Calculated properties

compound; space group; case; method; remark; E_vac − E_CBM [eV]; measured
MgLa2HfO6; R-3; (11-20) surface, 5.7 Å film; HSE; -; 1.53; -
AlIn2N3; I-4m2, No. 119; (100) facet, 5.1 Å film; GGA-PBEsol; -; 4.67; -
Bi2ZnO6; P-31m, No. 162; (11-20) facet, 8.2 Å film; DFT-LDA; -; 7.30; -
KCuS; Pnma; (001) surface, 15.5 Å film; PBEsol+D3; -; 1.95; -
triclinic CuWO4; P-1; (110) surface, 10.3 Å film; GGA-PBEsol; not the ground state; 6.38; -
gamma-MnO2; C2/m; (001) surface, 19.6 Å film; GGA-PBEsol; not the ground state; 6.66; MnO2 (β, P42/mnm): electron affinity = 5.29 eV (pyrolytic, n-type, high vacuum after heat treatment)
Ca3N2; R-3c; (10-10) surface, 5.3 Å film; HSE; -; 2.16; -
HfTeSe4; C2/m; sheet, 1 layer; optB88-vdW; -; 4.84; -